First-principles data

Ir-193 Mossbauer data on IrRhMg4Si2 (space group P-6m2) was studied in r²SCAN, where its Ir Mössbauer ΔEQ equals -0.35 mm/s, its electric field gradient Vzz at Ir equals -2.27 ×10²¹ V/m² and its quadrupole asymmetry parameter for iridium equals 0.00. Within r2SCAN+rVV10, Au-197 Mossbauer data on AuBiTe (space group P3m1) is found to have an Au Mössbauer ΔEQ of 0.08 mm/s, an electric field gradient Vzz at Au of 0.75 ×10²¹ V/m² and a quadrupole asymmetry parameter for gold of 0.00. Within r²SCAN, the 197Au Mössbauer spectrum of Ra2AuInO4 (space group P4/mmm) is found to have an Au Mössbauer ΔEQ of -5.41 mm/s, an electric field gradient Vzz at Au of -51.0 ×10²¹ V/m² and a quadrupole asymmetry parameter for gold of 0.00. The 197Au Mössbauer spectrum of Zr3NiRhAuAl3 (space group P-6) was studied in r²SCAN, where its Au Mössbauer ΔEQ equals 2.27 mm/s, its electric field gradient Vzz at Au equals 21.4 ×10²¹ V/m² and its quadrupole asymmetry parameter for gold equals 0.00. Au-197 Mossbauer data on Au3Y (space group P63/mmc) was studied in r²SCAN, where its Au Mössbauer ΔEQ equals -0.99 mm/s, its electric field gradient Vzz at Au equals -8.88 ×10²¹ V/m² and its quadrupole asymmetry parameter for gold equals 0.53. The 193Ir Mössbauer spectrum of Sc3IrGa2Al3 (space group P-62m) was studied in r²SCAN, where its Ir Mössbauer ΔEQ equals -1.43 mm/s, its electric field gradient Vzz at Ir equals -9.30 ×10²¹ V/m² and its quadrupole asymmetry parameter for iridium equals 0.00. Within r2SCAN+rVV10, Au-197 Mossbauer data on Au2NaSb2 (space group C2/m) is found to have an Au Mössbauer ΔEQ of 2.90 mm/s, an electric field gradient Vzz at Au of 25.0 ×10²¹ V/m² and a quadrupole asymmetry parameter for gold of 0.76. The 197Au Mössbauer spectrum of Ba3Au2Zn4 (space group C2/m) was studied in r²SCAN, where its Au Mössbauer ΔEQ equals 3.14 mm/s, its electric field gradient Vzz at Au equals 29.6 ×10²¹ V/m² and its quadrupole asymmetry parameter for gold equals 0.01.